First-principles data

## SrCuP (space group P63/mmc)
GGA-PBEsol results
remark: doubtful
room-temperature resistivity: 76.5 micro-ohm cm